crystal & symmetry & case & functional & remark & result \\
\hline
ZrB2 & P6/mmm & (11-20) surface, AlB2-type structure, 15.8 Å slab, relaxed in the 1×1 cell, cut between atomic planes 1.58 Å apart, with Zr and B outermost on both sides, for the Zr atom 1.63 Å below the outermost atom & DFT-r2SCAN & - & out-of-plane displacement Δz from the bulk site (positive outward) 0.03 angstrom; lateral atomic relaxation from the bulk-truncated position 0.00 angstrom; q_Bader 1.65 e; shortest Zr-B interatomic distance 2.457 angstrom \\
Si(100)-(2×1) surface with all dimers doubly occupied by Br (one per dimer atom) & - & one impact of a neutral 50 eV Ar atom, vertical incidence, aimed 0.1 Å from the highest Si, line passing 0.77 Å from an Br at z = +2.1 Å and 0.10 Å from an Si at z = 0 (z up from the top), slab 0 K & r2SCAN molecular dynamics & one trajectory, not a mean & maximum depth d_max of Ar below the topmost host atom (negative above it) -2.43 angstrom; nearest approach of the impinging particle to any bromine atom 1.45 angstrom; nearest approach of the impinging particle to any silicon atom 2.62 angstrom; maximum E_recoil over all Si atoms of the slab 3.11 eV; maximum E_recoil over all Br atoms of the slab 24.24 eV \\
amorphous InGa3Zn2O8 capped with amorphous Al2O3 & - & added N atom (bonded to 1 H at 1.01 Å and 3 Al at 1.81 to 1.94 Å; 0.8 Å into the amorphous Al2O3 from the interface) at an O vacancy with added NH (charge 0; 0.6 Å into the amorphous Al2O3 from the interface) in a stack & HSE06 ΔSCF & atoms' shifts narrowly missed their lab check; one small model of the interface; includes a wider rearrangement of the stack & core-level N 1s binding energy (on a scale that puts the mean O 1s line of the amorphous Al2O3 at 531 eV, calibrated to one measured line of each element) 397.38 eV \\
gas-phase GaHF2 + BH3 ligand-exchange product complex before dissociation into GaH2F and BH2F & - & total electron spin 0 & PBE0-D3(BJ)//ωB97X-D3(BJ) & not checked against measurements & enthalpy change from the free reactants at 298 K -149.6 kJ/mol \\
gas-phase protolysis NbCp(CO)4 + HCl → NbCl(CO)4 + CpH & - & - & transition-state theory with Eckart tunneling on ωB97M-V//ωB97X-D3(BJ) & this method missed its lab check on rates; a lower saddle may exist & log10 of the reaction efficiency k/k_coll at 100 °C in the high-pressure limit -25.0; log10 of the reaction efficiency k/k_coll at 200 °C in the high-pressure limit -20.6; log10 of the reaction efficiency k/k_coll at 300 °C in the high-pressure limit -17.7; log10 of the reaction efficiency k/k_coll at 400 °C in the high-pressure limit -15.6 \\
the reactant complex of the gas-phase protolysis WH2Cp2 + CH3C(O)OH → WH(CH3C(O)O)Cp2 + H2 & - & singlet & r2SCAN-D4//ωB97X-D3(BJ) & not checked against measurements & enthalpy change from the free reactants at 298 K -38.1 kJ/mol \\
one W interstitial in phosphorus-doped silica glass with one P per eight Si & - & charge q = 0, average of all cells & r2SCAN+rVV10 on r2SCAN geometries & not checked against measurements; the glass is a bond-switching model; a lower path may be missing; an electronic state is unsure & energy barrier to migrate 10 Å from the most stable site 4.80 eV \\
gaseous HfCl3(hmds) & - & name: (bis(trimethylsilyl)amido)trichlorohafnium & binary-encounter-Bethe (BEB) theory on G0W0 levels//ωB97X-D3(BJ) & not checked against measurements & total electron ionization cross section at 10 eV 0.0309 Å²; total electron ionization cross section at 12 eV 0.766 Å²; total electron ionization cross section at 15 eV 5.52 Å²; total electron ionization cross section at 20 eV 15.9 Å²; total electron ionization cross section at 30 eV 29.8 Å²; total electron ionization cross section at 50 eV 40.2 Å² \\
YAl3N4 & Cm & Bi at the Y position (Bi(Y)), ordered phase of the alloy & DFT-HSE06 & - & minimum Bi–N interatomic distance in charge state +2 2.04 angstrom; bismuth displacement from the lattice site in the +2 charge state 0.04 angstrom; minimum Bi–N interatomic distance in charge state +1 2.11 angstrom; bismuth displacement from the lattice site in the +1 charge state 0.07 angstrom; minimum Bi–N interatomic distance in charge state 0 2.17 angstrom; bismuth displacement from the lattice site in the 0 charge state 0.07 angstrom \\
reaction H2O2* → 2 OH* on Rh(111) precovered with 1.9 (MeCp) per nm² & - & supercell area of 1.57 nm² & rev-vdW-DF2 & this method missed its lab check on clean surfaces' barriers & activation barrier relative to the adsorbed reactant 0.05 eV; activation energy of the reverse reaction from the separately adsorbed products 2.82 eV \\
atomic B on the stepped Ru(10-15) surface & - & 1.0 B atoms/nm², most stable site & rev-vdW-DF2 & this method missed its lab check on pure metals & ΔE_B = E(B*) + (3/2) E(H2, gas) − E(*) − E(BH3, gas) -1.86 eV \\
GaAs & - & Pt at an interstitial site (Pt(i)), spin-polarized, total moment 1 μB at charge state +1 and 0 μB at charge state 0 & DFT-r2SCAN & from an extrapolated curve; such barriers missed their lab check, and real ones can be far lower & height of the crossing point above the initial-state minimum in the configuration coordinate diagram, hole capture at q = 0 0.00 eV; non-radiative hole-capture barrier by Marcus theory, starting from charge state 0 0.00 eV \\
β-Ga2O3 & - & vacancy-Ti pair (V(O)–Ti(Ga)), CN(Ga site) = 6 O at 2.00 Å on average, CN(O site) = 4 Ga at 2.01 Å on average, total moment 1 μ_B in the +2 charge state and 0 μ_B in the +1 charge state, using the metastable structure of the +1 charge state & HISS & one charge is never the lowest (negative U); it has rearranged away from the named sites; the pair isn't bound at some charges; from an extrapolated curve; such values missed their lab check & Franck–Condon relaxation energy in charge state +1 after a vertical transition from charge state +2 3.38 eV \\
Ge & - & In-Al pair (In(Ge)–Al(Ge)), spin-polarized, total moment 1 μB at charge state -1 and 0 μB at charge state -2 & DFT-r2SCAN & the pair isn't bound at some charges; such barriers missed their lab check, and real ones can be far lower & classical e⁻ capture barrier (CCD curve crossing, q_initial = -1) 0.00 eV \\
GaN & - & N-P pair (N(i)–P(N)), charge 0, Cs symmetry, local vibrational mode: the 4th highest of 4, in a phonon gap & DFT-r2SCAN & - & fraction of the mode's kinetic energy on a Ga atom 2.17 Å from the defect's P atom 0.12; fraction of the mode's kinetic energy localized on the defect's N atom 0.07; fraction of the mode's kinetic energy on a Ga atom 2.16 Å from the defect's P atom 0.07; kinetic energy distribution (KED) fraction for one gallium atom in the vicinity of the defect 0.06; fraction of the mode's kinetic energy localized on the defect's P atom 0.05 \\
amorphous indium zinc oxide with an atomic In:Zn ratio of 1:2 & - & O atom (neighbours Zn at 1.90 Å (which has 4 O), Zn at 1.98 Å (4 O), Zn at 2.22 Å (4 O), In at 2.32 Å (6 O)), defect-free, melt-quenched sample 7, broadened by 1 eV, energy scale aligned to the experimental peak of ZnO & LAK with a full core hole on r2SCAN geometries & not checked against measurements; a learned potential made the glass & O K-edge absorption cross section at the 1st of 2 peaks 1.21 Mb; O K-edge XAS peak cross-section (peak 2 of 2) 0.45 Mb \\